* Ca2Mn2P2N (010) (C2/m), t_film = 3.7 Å: DFT-HSE06 (remark: doubtful: it includes the strain energy of another functional's geometry) E_surf 1.4 J/m^2
* Ni3Au2CuSn6 (P-3m1): DFT-PBEsol lowest zone-centre optic mode frequency (negative when imaginary) 46.50 cm⁻¹
* Sc2MnRh3 (Cmmm), (100) surface, 4.4 Å film: HSEsol net spin moment 0.8 μB per atom
* VMo2 (Cmcm), neutral V vacancy, 36-atom cell: BEEF-vdW electronic density of states near the Fermi level (within about 0.4 eV) 0.715 states/eV per atom
* dizirconium silicide (I4/mcm), point defect Rh_Zr, sublattice concentration 1/16: PET-OMat-S (machine-learned potential) energy of substitution 0.8 eV
* Hf2Zr2S3Se5 (P1): DFT (LDA) calculated HOMO-LUMO gap 0.183 eV
* Pt3TeS2Se3, two-dimensional (2D) nanosheet: r2SCAN+SOC (remark: doubtful) IP 5.5 eV
* HfWSi (Pnma), point defect Co_Si, sublattice concentration 1/8: DFT-HSE06 electronic density of states near the Fermi level (within about 0.4 eV) 0.305 states/eV per atom